Calculated properties

InP (space group F-43m), in tension along [111], other stresses relaxed
functional: HSE06 on r2SCAN geometries
remark: on a coarse k-mesh that may miss the band edges
bandgap at the r2SCAN peak stress: 0.19 eV

4H-SiC (space group P63mc), F on C's site, on the quasi-cubic site of C, net spin 0 μB at charge +3 and 1 μB at charge +2, in a metastable form at charge +3
functional: hybrid DFT (HSE06)
remark: one charge is never the lowest (negative U)
(3+/2+) level relative to the valence band maximum: 1.20 eV
(3+/2+) level's depth below the conduction band minimum: 1.94 eV

SiO2(101) (α-cristobalite, 4.9 single silanols/nm²), reaction O-AlMe2* + NH2 → O-AlMe(CH2)* + NH3 (hydrogen abstraction by a radical; following O-H* + AlMe3 → O-AlMe2* + CH4; the grafted Al is bonded to one O and one OH of the surface), periodic cell with a 1.63 nm² cross section
functional: r2SCAN+rVV10
highest occupied level of the slab relative to the vacuum level after the reaction and removal of any gaseous product: -6.18 eV
lowest unoccupied orbital energy of the slab on the vacuum scale after the step, once any gaseous product has left: -3.18 eV
change in outward dipole moment per cell from the pre-reaction to the post-reaction surface (any gaseous product removed): 0.03 e Å

pristine Si(100) in the p(2×2) asymmetric-dimer structure, one impact of a neutral 5 eV H atom, incidence along the surface normal, impact parameter 1.79 Å with respect to first-layer Si and 0.84 Å with respect to Si at 1.4 Å depth, surface temperature 0 K, depth counted downward from the top host atom
functional: r2SCAN molecular dynamics
remark: the total energy wasn't well conserved; one trajectory, not a mean
ΔE_pot(t = 104.1 fs): 1.12 eV
ΔE_pot(t = 146.2 fs): 1.16 eV

gas-phase reaction Bi(NCO)3 → Bi(NCO)2 + NCO
functional: a collision-limit estimate on ωB97M-V//PBE0-D3(BJ)
remark: not checked against measurements
common logarithm of an upper bound on the high-pressure-limit rate constant in s⁻¹ at 200 °C: -12.9
common logarithm of an upper bound on the high-pressure-limit rate constant in s⁻¹ at 300 °C: -7.3
common logarithm of an upper bound on the high-pressure-limit rate constant in s⁻¹ at 400 °C: -3.4

TiN (100), bare, reaction Mo(PhEt)2 → Mo(PhEt)* + PhEt* (Mo(PhEt)2 = bis(ethylbenzene)molybdenum) at a full inhibitor layer of acetic acid (bound by AcOH → C2H3O2* + ½ H2; 5.6 per nm²), less one molecule per cell,, 1.78 nm² surface unit cell, gas-phase pressure of 10 Pa
functional: transition-state theory on rev-vdW-DF2//r2SCAN+rVV10
remark: not checked against measurements; a spectator ligand has slipped on or left its metal; from a constrained structure, not a true saddle; with estimated vibrations
Arrhenius activation energy for reaction from the adsorbed state (250 °C): 2.80 eV
lg(k/s⁻¹) for the reaction starting from the adsorbed state, 250 °C: -14.1
lg(k_rev/s⁻¹), T = 250 °C: -15.2
log10 of the reactive sticking probability at 250 °C: -25.6

gas-phase dissociative ionization e⁻ + CuH(dmap) → CuH⁺ + dmap + 2 e⁻, dmap: 1-dimethylamino-2-propoxo
functional: r2SCAN-D4//ωB97X-D3(BJ)
remark: not checked against measurements
thermochemical threshold Eth(0 K): 12.23 eV

loss of one F atom from adsorbed SiHF3 to the Ru(0001) surface, leaving SiHF2* and F*
functional: RPBE//rev-vdW-DF2
remark: the path may rise further; it probably has a faster way to split; only an estimate, as no saddle converged
transition-state energy relative to the gas-phase reactant: 1.33 eV